DFT results

ZrSc3O in Cm by r2SCAN (remark: 46% if the elements aren't told apart) => surface area fraction of the dominant form on the equilibrium crystal shape 24 %
Bi4PbIn4 in I4/m by r²SCAN+rVV10 => calculated E_g 0.00 eV
Ca2Mn3O8 in C2/m, (100) surface by r²SCAN+U+rVV10 => semilocal IP 3.12 eV, semi-local DFT electron affinity (EA) 1.07 eV
Zr8PtGe7O32 in C2 by r2SCAN => heat of formation -2.69 eV atom⁻¹
(1 3 -1)-oriented Ga8LuGd7O24 surface in Cm by r2SCAN => γ_surf 1.50 J/m²
(1 0 2)-oriented CaSrGe surface in Pnma by r2SCAN => γ_surf 0.77 J/m²
Pd2CaSi2 in I4/mmm by r²SCANh => calculated E_g 0.00 eV
TeSO4 in Cc, Y-on-Te substitution (Y_Te) by the study of a defect (r²SCAN, against HSE06's band edges, with one trapped carrier's self-interaction removed) => formation energy of the defect with the Fermi level at mid-gap, under growth conditions that favour it 1.64 eV
CaTe3 in P-421m by r2SCAN => atomic volume 32.0 Å³/atom
(01-12)-oriented rhombohedral AlBiO3 surface by r2SCAN => γ_surf 0.88 J/m²
ScAsTe in P4/nmm by r²SCAN+D4 => ρ_calc 6.22 g cm⁻³, energy relative to competing phases 49 meV/atom, DOS at the Fermi level 0.31 per eV per atom
(3 1 0)-oriented Sn2Ni4Sr surface in I4/mcm, without spin polarization by PBEsol => work function Φ 3.92 eV
AlCuTeSe in Cc by r²SCAN+rVV10 => modulus of elasticity in shear 29 GPa, modulus of elasticity 76 GPa
InCdAgS3 in Cc by HSE06 => calculated minimum direct energy gap 1.68 eV
Ca2AlO3Cl in P4/nmm by r²SCAN+rVV10 => ρ_calc 3.36 g cm⁻³, energy relative to competing phases -10 meV/atom, crystal binding energy relative to isolated atoms 5.83 eV atom⁻¹
ordered Ba0.875Sr0.125CrF5 in P1 by r²SCAN+U => modulus of elasticity in shear 25 GPa, modulus of elasticity 65 GPa